Calculated properties

Compound, Space group, System, Method, Remark, Result
RhAl3S6, #148, -, r2SCAN+SOC, -, hole eff. mass (directional harmonic avg.) 2.373 mₑ
MgAg2SnS4, #111, -, PBEsol, -, hole eff. mass (directional harmonic avg.) 0.283 mₑ; modulus of rigidity (Hill average) 15.61 GPa; Young's modulus E in the Hill approximation 43.17 GPa; second-order elastic constant C11 72.90 GPa; second-order elastic constant C12 55.83 GPa
LaAuOS, #67, -, AM05, -, hole eff. mass (directional harmonic avg.) 0.296 mₑ
GaNbO4, Cmcm, -, PBEsol, -, hole eff. mass (directional harmonic avg.) 1.342 mₑ; modulus of rigidity (Hill average) 44.00 GPa; Young's modulus E in the Hill approximation 113.1 GPa; Poisson's ratio (Voigt–Reuss–Hill average) 0.286; polycrystalline longitudinal elastic wave velocity vl 5.413 km s⁻¹
Sc2O2Se, #164, -, r2SCAN, -, hole eff. mass (directional harmonic avg.) 0.504 mₑ; modulus of rigidity (Hill average) 76.26 GPa; Young's modulus E in the Hill approximation 193.0 GPa; second-order elastic constant C11 225.7 GPa; second-order elastic constant C12 92.31 GPa
Mn3Mg2STe4, #160, -, r2SCAN+rVV10, not the ground state, hole eff. mass (directional harmonic avg.) 0.358 mₑ; maximum site-projected spin moment 4.612 Bohr magnetons
Be2SrAs2, #164, -, PBEsol, -, hole eff. mass (directional harmonic avg.) 0.221 mₑ; modulus of rigidity (Hill average) 41.53 GPa; Young's modulus E in the Hill approximation 104.2 GPa; second-order elastic constant C11 147.2 GPa; second-order elastic constant C12 27.80 GPa
CaTa2O6, P4/mmm, -, LDA, doubtful, hole eff. mass (directional harmonic avg.) 1.437 mₑ
MgCdZn2Se2S2, #5, -, PBEsol, -, hole eff. mass (directional harmonic avg.) 0.360 mₑ; modulus of rigidity (Hill average) 22.19 GPa; Young's modulus E in the Hill approximation 59.47 GPa; Γ-point frequency of the computational cell's topmost phonon branch 352.5 cm⁻¹; energy relative to the composition-weighted average of MgCdZn2Se4 and MgCdZn2S4 in their I-42m forms 3.867 meV per atom; Poisson's ratio (Voigt–Reuss–Hill average) 0.340
Mg2Zn3STe4, R3m, -, PBEsol, -, hole eff. mass (directional harmonic avg.) 0.261 mₑ; modulus of rigidity (Hill average) 19.92 GPa; Young's modulus E in the Hill approximation 52.45 GPa; second-order elastic constant C11 80.31 GPa; second-order elastic constant C12 34.10 GPa
CsNaAg2Te2, P-3m1, -, PBEsol, -, hole eff. mass (directional harmonic avg.) 0.150 mₑ; modulus of rigidity (Hill average) 14.95 GPa; Young's modulus E in the Hill approximation 38.26 GPa; second-order elastic constant C11 72.50 GPa; second-order elastic constant C12 26.43 GPa
half-Heusler HfCoBi, -, -, HLE16, -, hole eff. mass (directional harmonic avg.) 0.384 mₑ
Pb3Zn2S5, C2/m, -, PBEsol, -, hole eff. mass (directional harmonic avg.) 0.255 mₑ; modulus of rigidity (Hill average) 17.77 GPa; Young's modulus E in the Hill approximation 45.30 GPa; Poisson's ratio (Voigt–Reuss–Hill average) 0.275; polycrystalline longitudinal elastic wave velocity vl 3.025 km s⁻¹
BaSrCa2Si2, #31, -, PBEsol, doubtful: the gap is so narrow that the bands may be inverted, hole eff. mass (directional harmonic avg.) 0.264 mₑ
CsO4Br, #216, -, r2SCAN-L, doubtful, hole eff. mass (directional harmonic avg.) 2.959 mₑ
GaSbNAs, #31, -, r2SCAN, -, hole eff. mass (directional harmonic avg.) 0.528 mₑ
SrSiSO6, #149, -, r2SCAN, doubtful, hole eff. mass (directional harmonic avg.) 4.827 mₑ
CoIr3Sb4Se4, #146, -, PBEsol, -, hole eff. mass (directional harmonic avg.) 0.387 mₑ; modulus of rigidity (Hill average) 85.67 GPa; Young's modulus E in the Hill approximation 213.7 GPa; second-order elastic constant C11 250.6 GPa; second-order elastic constant C12 83.43 GPa
Cs2Rb6Te3Se, #42, -, r2SCAN, -, hole eff. mass (directional harmonic avg.) 2.270 mₑ; Γ-point frequency of the computational cell's topmost phonon branch 94.25 cm⁻¹; energy relative to the composition-weighted average of CsRb3Te2 and CsRb3Se2 in their P-4m2 forms 4.406 meV per atom
NaLuPoTe, #156, periodic 3/3 multilayer, r2SCAN, -, hole eff. mass (directional harmonic avg.) 0.270 mₑ
ZnGaAlSO3, #1, -, PBEsol, doubtful, hole eff. mass (directional harmonic avg.) 1.726 mₑ
Ca4N2HBr, #166, -, PBEsol, doubtful, hole eff. mass (directional harmonic avg.) 2.654 mₑ
AlIn3O4F4, #156, -, LDA, -, hole eff. mass (directional harmonic avg.) 3.599 mₑ
K2AlO2F, #164, -, HSE06, doubtful, hole eff. mass (directional harmonic avg.) 4.696 mₑ
Ga2GeSe, I-42d, -, r2SCAN+D3(BJ), doubtful, hole eff. mass (directional harmonic avg.) 0.141 mₑ
Zn2Hg2SSe2Te, #25, -, HSE06, doubtful, hole eff. mass (directional harmonic avg.) 0.175 mₑ
Ba2AuAs, R-3m, -, AM05, doubtful, hole eff. mass (directional harmonic avg.) 0.797 mₑ
Fr4CuBr3, #65, -, r2SCAN, doubtful, hole eff. mass (directional harmonic avg.) 1.898 mₑ
Cd3Mg3S2Se4, #164, -, PBEsol, -, hole eff. mass (directional harmonic avg.) 0.498 mₑ; modulus of rigidity (Hill average) 39.65 GPa; Young's modulus E in the Hill approximation 100.4 GPa; second-order elastic constant C11 123.8 GPa; second-order elastic constant C12 43.92 GPa
CsKSn2O3, #5, -, r2SCAN, -, hole eff. mass (directional harmonic avg.) 0.339 mₑ
NaLi2VO4, #121, -, BLYP, doubtful, hole eff. mass (directional harmonic avg.) 3.322 mₑ
Cd2Zn3S4Se, #119, -, PBEsol, -, hole eff. mass (directional harmonic avg.) 0.321 mₑ; modulus of rigidity (Hill average) 24.09 GPa; Young's modulus E in the Hill approximation 64.71 GPa; second-order elastic constant C11 109.0 GPa; second-order elastic constant C12 36.15 GPa